First-principles data

## amorphous In2O3 (a-In2O3), O atom (bonded to 4 In; 2.80 Å from the defect) at interstitial H (charge -1; as a hydroxyl; nearest metals In at 2.6 Å, In at 2.7 Å, In at 2.8 Å, In at 2.8 Å and In at 2.9 Å)
DFT-r2SCAN results
remark: not checked against measurements; a learned potential made the glass; metals trap two of the electrons, and in HSE06 such forms are almost never as stable as charge +1; includes a lasting rearrangement of the glass; without the cell's charged background, about 0.2 eV higher per unit of positive charge; with the core hole its sign may differ
O 1s binding energy shift without final-state effects, relative to the O average in the defect-free film: 0.19 eV
O 1s binding energy shift in the initial-state approximation, relative to the same atom without the defect: -0.10 eV

## dissociation of adsorbed HCHO into adsorbed HCO and H on PF3-precovered Ru(0001) (2.9 PF3 per nm²), cell cross-section 1.02 nm^2
rev-vdW-DF2 results
TS C···H distance (bond cleavage): 1.51 Å
rigid-slab imaginary frequency at the first-order saddle point, given as a positive number: 681 cm^-1
net atomic Bader charges summed over the adsorbate in the transition state: -0.53 e
ZPE correction to the forward barrier: -0.15 eV

## aqueous cleavage of the Si-O bond of Si-OH at a bridgehead of the cage Si(OSiH2O)3SiH (a cluster model of SiO2) by H3PO4, microsolvated by 3 extra waters, 1 mol/L etchant, associative route
LC-ωPBE-D3(BJ)/SMD//B3LYP-D4 results
remark: this method missed its lab check; the change with temperature is unreliable
log10 of the reaction rate per bond in 1/s from the Eyring equation at 80 °C with 1 M etchant: 1.8
log10 of the reaction rate per bond in 1/s from the Eyring equation at 160 °C with 1 M etchant: 1.7

## CH3CNCH2–NiSi(010) adsorption system (nickel/silicon surface termination, Miller indices in the b < a < c setting)
rev-vdW-DF2 results
net QTAIM charge on the adsorbate: -1.66 e
work function change upon adsorption at one adsorbate per 1.16 nm²: -0.61 eV
highest harmonic vibrational frequency of the adsorbate: 3026 cm^-1

## AlN(10-10), with one OH on each top Al and one H on each top N, band of the rock of CH3 bonded to N (the highest in wavenumber of 3 such; 3 modes per cell) at the reacting site after the step O-H* + Hf(NMe2)4 → O-Hf(NMe2)3* + HNMe2, 0.9 nm² cell
rev-vdW-DF2 results
remark: not checked against measurements; the product may have lower forms
per-cell infrared absorption intensity for light polarized normal to the surface: 13 km/mol

## monoclinic InGaZnO4 (P2/m), defect pair of hafnium at the indium position and a missing gallium atom, ordered cation arrangement, at the In site with 6 O nearest neighbours, mean distance 2.19 Å, net magnetization 1 μB in charge state +1 and 2 μB in charge state 0, metastable structure in charge state +1
HISS results
remark: may be a broken-symmetry spin state; one charge is never the lowest (negative U); the carrier changes its orbital on the way; such barriers missed their lab check, and real ones can be far lower
Marcus hole-capture barrier, q = 0: 0.02 eV

## fivefold site on the (01-12) surface of GaF3, reaction Ga* + 3 F* + 3 C2H6(g) → Ga vacancy + Ga(C2H5)3(g) + 3 HF(g) at a top Ga atom (originally bonded to 5 F), 2.01 nm^2 surface supercell
ωB97M-V//r²SCAN+rVV10 results
remark: r2SCAN+rVV10 missed its lab check on which materials etch
net reaction energy per atom removed: 7.55 eV

## diamond cubic Si (Fd-3m), W on Si's site, charge -1, 1 unpaired electron, no free-carrier scattering
HSE06 (partly with r²SCAN force constants) + T-matrix and Boltzmann transport results
remark: the same calculation in r2SCAN missed its lab check on dopants that give free carriers; leaves out scattering by the defect's spin or reorientation; from a small supercell, whose images affect the defect strongly; the force constants are rough
phonon thermal conductivity at 300 K and a defect density of 1 × 10¹⁷ cm⁻³: 172 W m-1 K-1
lattice component of the thermal conductivity at 300 K with 1 × 10¹⁸ defects per cm³: 161 W m-1 K-1
κL at 300 K with 1 × 10¹⁹ defects/cm³: 122 W m-1 K-1
kph (300 K, defect conc. 1e20 cm⁻³): 56.9 W m-1 K-1

## hexagonal VN (P-6m2), one F atom captured by the V monovacancy, fluorine with 2 V and 4 N in its coordination shell
RPBE on rescaled r²SCAN geometries results
remark: not checked against measurements
interstitial F–vacancy binding energy without zero-point correction (positive = attractive): 2.36 eV
F–vacancy binding energy (relative to interstitial F, positive for attraction, with r2SCAN ZPE correction): 2.38 eV

## trigonal Nb2N (P-31m), vanadium at the niobium position
DFT-r2SCAN results
QTAIM atomic charge q(V): 0.89 e
local magnetic moment on V: 0.38 μB
Ω_rel: -4.1 Å3
closest V-N contact: 2.09 Å

## gas-phase proton-transfer reaction RhCl(CO)2 + HBr → RhBr(CO)2 + HCl
r²SCAN-D4//ωB97X-D3(BJ) results
remark: the same calculation in ωB97M-V missed its lab check on transition metals' reaction enthalpies
heat of reaction ΔH at 298 K: -16.3 kJ/mol

## amorphous In-Zn-O with In:Zn = 1:3, Zn atom (bonded to 4 O; 3.78 Å from the defect) at an O vacancy with one H 3.4 Å away (charge -1; as H on metal; the missing O was bonded to 4 Zn; the metals nearest to the vacant site are In at 1.8 Å, Zn at 1.9 Å, Zn at 1.9 Å, Zn at 2.7 Å and Zn at 3.1 Å)
LAK on r²SCAN geometries results
remark: such values missed their lab check; a learned potential made the glass; it may ionize in a larger cell; metals trap two of the electrons, and in HSE06 such forms are almost never as stable as charge +1; the sign means little, as η is near 1
QCC C_Q for Zn-67: 12.8 MHz

## cubic Sc2O3, nitrogen at the oxygen position, total magnetization (μB): 0 for q = +1, 1 for q = 0
DD-r²SCAN results
remark: a lower electronic state was found; such values missed their lab check
E(q = +1, Req of q = 0) − E(q = +1, Req of q = +1): 2.32 eV
E(q = 0, Req of q = +1) − E(q = 0, Req of q = 0): 4.16 eV

## boron and yttrium co-doped zinc blende AlN, 8.33 at.% B and 8.33 at.% Y on the cation sublattice, zero stress, one Al40B4Y4N48 special quasirandom structure (SQS)
HSE06 on r²SCAN+rVV10 geometries results
remark: this method missed its lab check
calculated energy gap (counting any defect levels): 3.98 eV

## wurtzite ZnO (P63mc), Se on O's site, in its lowest form at each charge
DD-r²SCAN results
remark: not checked against measurements
relaxation volume in charge state 0: 15.5 Å3
rate of change of formation energy with (001) in-plane biaxial tensile strain at charge 0: -145 meV/%
dE_f/dε (uniaxial stress ∥ [100], tensile ε > 0, q = 0): -40 meV/%

## amorphous SiO2 with a surface OH concentration of 4.1 × 10¹⁴ cm⁻², etch step (*O)3Si(OH) + HF(g) + NH3(g) → (*O)3SiF + H2O(g) + NH3(g) (HF replacing OH, with NH3 as the proton's relay), at one SiO₄ unit with initial-state Si–O distances of 1.59, 1.61, 1.64 and 1.65 Å, lateral cell area 1.45 nm²
r²SCAN+rVV10 results
remark: a proton is already shared or passed in the adsorbed state; one patch of a glass that a learned potential made; one site of one small amorphous model; the surface is metastable, as it has a lower form
zero-point contribution to E_coads of both molecules before reaction: 0.17 eV